Task: estimate the HISS result for an Au-on-Pt substitution (8-fold site) in LaPt4Ga6 [P-6m2] (1-in-12 replacement).
Answer: D(E) averaged from about 0.4 eV below to about 0.4 eV above E_F 0.285 states/eV per atom

Q: What does r2SCAN+rVV10 give for an In-on-Sn substitution in VSnO2 [R-3m] (1-in-7 replacement) (remark: doubtful: the run may have ended in a false, metastable or unconverged electronic or spin state)?
A: The D(E) averaged from about 0.4 eV below to about 0.4 eV above E_F is 0.373 states/eV per atom, the spin polarization around the Fermi energy is 75.96 %, the total magnetization of the cell is 13.69 μ_B and the largest local magnetic moment (spin contribution) is 1.637 μ_B.

Task: estimate the DFT (PBEsol) result for a Zn-on-Pd substitution (4-fold site) in La2Pd3IrSn4 [C222] (1-in-9 replacement).
Answer: D(E) averaged from about 0.4 eV below to about 0.4 eV above E_F 0.558 states/eV per atom

Q: What does rMGGAC give for Zr5Ga3 [P63/mcm]?
A: The D(E) averaged from about 0.4 eV below to about 0.4 eV above E_F is 0.757 states/eV per atom.

Task: estimate the HSE12 result for Ni5CuGe2 [Pbam].
Answer: D(E) averaged from about 0.4 eV below to about 0.4 eV above E_F 0.279 states/eV per atom

Q: What does SG4 give for LaPt4CuGa2 [R-3m]?
A: The D(E) averaged from about 0.4 eV below to about 0.4 eV above E_F is 0.428 states/eV per atom.

Q: What does vdW-DF3-opt2 give for Sc5In2Al [Fmmm]?
A: The D(E) averaged from about 0.4 eV below to about 0.4 eV above E_F is 1.208 states/eV per atom.

Q: What does MS-PBEl give for Au4Ag5InSn2 [P3m1]?
A: The D(E) averaged from about 0.4 eV below to about 0.4 eV above E_F is 0.303 states/eV per atom.